## tetragonal AlTiN₂ (I4₁/amd, No. 141), iodine interstitial (Iᵢ), another low-energy site, I kicks out an N and takes its site, I next to 3 Al, 3 Ti and 11 N, host N displaced off lattice sites, 0.10 Å from the nearest ideal N site
DFT-r2SCAN results
minimum I-Al distance: 2.39 Å
minimum I-Ti distance: 2.41 Å
minimum I-N distance: 2.77 Å